Compound; Case; Theory; Remark; Bader charge of the Au atom (defect charge +2) [e]; Bader charge of the Au atom (defect charge -1) [e]
zinc-blende CdS; Au_Cd center; DFT (r2SCAN); this charge state isn't settled; 0.25; 0.12